Simulation summary

[PBEsol on HSE06 geometries] zinc-blende SiGe, S at the Si position (S_Si), an ordered alloy, charge +1, spin 1/2, about Td symmetry, nucleus: Ge with 3 Si at 2.39 Å and 1 S at 2.51 Å, with the most spin, mean of 4 alike: local spin population from Voronoi analysis = 0.102 electrons
[r2SCAN] wurtzite AlN [P63mc], Ga on Al's site next to S on N's site, charge +1 (remark: such values missed their lab check, which had only other elements): defect-induced change in the 2p binding energy of one aluminum atom 3.9 Å from the center of the defect (initial-state model, relative to the perfect crystal) = 0.30 eV
[RPBE//rev-vdW-DF2] Al(N(CH3)2)(Cp)(ads) → Al(N(CH3)2)(ads) + Cp(ads) on NiAl(100) (Al termination) (remark: this method puts whole depositions too far uphill; an adsorbate's ring lies on the surface, and has nearly left its metal): reaction energy E_rxn, non-interacting separate adsorbates = -0.61 eV
[RPBE ΔSCF on r2SCAN+rVV10 geometries] bare Cu(110), Mo atom (in Cl4Mo; bonded to 4 Cl, and to 5 Cu of the surface) of the adsorbed product of the step MoCl5 → MoCl4* + Cl*, coverage 0.93 per nm² (remark: not checked against measurements; the product may have lower forms; about the mean of a spin-split line; less sure for a transition metal in a compound): vacuum-referenced Mo 3d5/2 binding-energy shift from Mo bonded to 6 C in gas-phase molybdenum hexacarbonyl (using the adsorbate-free surface's work function) = -2.39 eV